First-principles data

HSEsol+SOC predicts that CsF7HI in P-1, No. 2 has a calculated Eg^dir of 6.047 eV.
HSE06+D3 predicts that P2S3 in P21/c has an a-axis length of 4.523 angstrom, a b of 10.02 angstrom, a cell parameter along the c axis of 11.48 angstrom, a theoretical density of 2.188 g/cm³, a mean nearest-neighbour (NN) spacing of 2.110 angstrom and a conventional unit cell angle β of 112.7 degrees.
PBEsol predicts that Co3FePd3 in Imm2, No. 44 has an a-axis length of 2.641 angstrom, a b of 3.545 angstrom, a cell parameter along the c axis of 18.73 angstrom, a theoretical density of 10.45 g/cm³, a mean nearest-neighbour (NN) spacing of 2.489 angstrom and a shortest interatomic distance of 2.353 angstrom.
PBEsol predicts that a neutral lanthanum monovacancy (V_La) (next to 8 Cu and 4 Ge) in Cu3GeLa2 in Fmmm, No. 69 (36-atom cell, from the pure elements) has a formation enthalpy of 3.73 eV.
r²SCAN gives a silicon dopant on a gallium site (Si_Ga) in BGaRu2 in P21/m, No. 11 (1 in 8) an energy of substitution of -0.38 eV.
HSE06 gives Ir2Nb3Ta4W in Amm2, No. 38 an average volume per atom of 16.9 Å³ per atom.
vdW-DF3-opt2 gives ordered Ga0.2Al0.8As in I-4m2, No. 119 (remark: doubtful: it includes the strain energy of another functional's geometry) an E_form of -0.46 eV atom⁻¹.
PBEsol gives a neutral zinc monovacancy (V_Zn) (next to 1 Co, 2 Mg and 9 Zn) in CoMgZn11 in P-1, No. 2 (26-atom cell) a N(E) within ~0.4 eV of EF of 0.346 states/eV per atom.
r²SCAN gives a neutral Ti vacancy (site 2 of 2) in Ti3Pt3GeSi2 in Imm2 (36-atom cell) a total magnetization of the cell of 2 μB and a maximum spin magnetic moment on a single atom of 0.123 μB.
r²SCAN predicts that the (110) surface of Ti5In4 in I4/mmm (7.1 Å film) has a specific surface energy of 1.76 J/m^2.
r²SCAN+rVV10 predicts that Ti substituting for V in V2Ru3 in I4/mmm (1 in 10) has a N(E) within ~0.4 eV of EF of 0.770 states/eV per atom.
PET-MAD-S 1.6 (machine-learned potential) predicts that a (001)-oriented surface of CsI2Br (cesium diiodobromide) in Pnma, No. 62 (4.8 Å film) has a specific surface energy of 0.11 J/m^2.